Within HSE06 ΔSCF on r²SCAN geometries, an O vacancy paired with a Cl substitutional on O in monoclinic ZrO₂ (space group P2₁/c) (charge +1, on the O site with 3 Zr at 2.05 to 2.16 Å, atom: O with 4 Zr at 2.06 to 2.31 Å, 4.4 Å from the defect) (remark: such values missed their lab check) is found to have a core-level O 1s binding-energy shift (relative to the same site in the perfect crystal) of 0.56 eV and a core-level O 1s binding-energy shift (relative to the mean over O's sites in the perfect crystal) of 0.81 eV. Within LAK ΔSCF on r²SCAN geometries, an O atom (neighbours Ga at 1.91 Å (which has 4 O), Ga at 1.95 Å (4 O), In at 2.15 Å (5 O); 1.7 Å from the defect) at an O vacancy (charge +2; the missing O was bonded to 1 In and 2 Ga; nearest metals Ga at 1.8 Å, In at 2.1 Å, Ga at 2.6 Å, Ga at 3.2 Å and In at 3.3 Å) in amorphous In-Ga mixed oxide with a molar In-to-Ga ratio of 1:2 (remark: not checked against measurements; a learned potential made the glass; includes a lasting rearrangement of the glass; without the cell's charged background, about 0.2 eV higher per unit of positive charge) is found to have a core-level O 1s binding-energy shift (relative to its element's mean in the defect-free film) of 0.53 eV. Within HSE06 ΔSCF on r²SCAN+rVV10 geometries, an O atom (bonded to 2 H, and to 2 Hf of the surface; donating an H bond to O) of intact adsorbed H2O on clean (001) face of HfO₂ in the monoclinic phase (θ = 0.95 nm⁻²) (remark: not checked against measurements; the surface is metastable, as it has a lower form; at best metastable, as a reacted form is lower) is found to have a core-level O 1s binding-energy shift (relative to O bonded to 2 H in gaseous H2O) of 0.04 eV. An O atom (bonded to 1 Si at 1.61 Å, 1 Hf at 2.17 Å and 1 Zr at 2.35 Å; 4.1 Å from the defect's centre; 0.1 Å into the amorphous SiO2 from the interface) at an O vacancy (charge +2; 3.0 Å into the orthorhombic Hf0.5Zr0.5O2 from the interface) in a stack of amorphous SiO₂ with an orthorhombic Hf₀.₅Zr₀.₅O₂(100) overlayer was studied in r²SCAN ΔSCF on HSE06 geometries (remark: atoms' shifts narrowly missed their lab check; one small model of the interface; the alloy is an ordered stand-in), where its core-level O 1s binding-energy shift (relative to the same atom without the defect) equals 1.29 eV. Within r²SCAN ΔSCF on HSE06 geometries, an O atom (bonded to 4 Hf at 2.06 to 2.51 Å; 2.6 Å from the defect's centre; 4.3 Å into the amorphous HfO2 from the interface) at an O vacancy (charge -2; spin moment 2 μB; 5.1 Å into the amorphous HfO2 from the interface) in a stack of a-HfO₂ on a-Al₂O₃ (remark: atoms' shifts narrowly missed their lab check; one small model of the interface; the mean of any spin-split line; includes a wider rearrangement of the stack) is found to have a core-level O 1s binding-energy shift (relative to the mean line inside the amorphous HfO2 without the defect) of -0.42 eV. An O atom (neighbours Ga at 1.86 Å (which has 4 O), Ga at 2.02 Å (5 O), In at 2.12 Å (6 O), In at 2.18 Å (6 O)) in amorphous In-Ga-Zn-O (In:Ga:Zn = 3:2:1) (undefected host, quenched structure no. 5) was studied in HSE06 ΔSCF on r²SCAN geometries (remark: not checked against measurements; a learned potential made the glass), where its core-level O 1s binding-energy shift (relative to its element's mean in the defect-free film) equals 0.42 eV. Within r²SCAN ΔSCF, an O vacancy paired with an Al substitutional on Ge in α-quartz GeO₂ (charge +1, atom: O with 1 Al at 1.70 Å and 1 Ge at 1.71 Å, 1.7 Å from the defect) (remark: such values missed their lab check) is found to have a core-level O 1s binding-energy shift (relative to the perfect crystal) of -0.40 eV, an initial-state part of the O 1s shift (relative to the perfect crystal) of -0.68 eV and a final-state (screening) part of the O 1s shift (relative to the perfect crystal) of 0.28 eV. An O atom (bonded to 1 Ti at 2.04 Å and 2 Hf at 2.04 to 2.08 Å; 2.4 Å from the defect's centre; 2.2 Å into the amorphous HfO2 from the electrode's outer plane) at interstitial H (0.9 Å outside the electrode's outer plane) in a stack of amorphous HfO₂ film with Ti₃AlC(001) top and bottom electrodes was studied in PBEsol ΔSCF on r²SCAN geometries (remark: atoms' shifts narrowly missed their lab check; one small model of the interface; the stack's own moments are left out), where its core-level O 1s binding-energy shift (relative to the same atom without the defect) equals -0.15 eV, its initial-state part of the O 1s shift (relative to the same atom without the defect) equals -0.19 eV and its final-state (screening) part of the O 1s shift (relative to the same atom without the defect) equals 0.04 eV.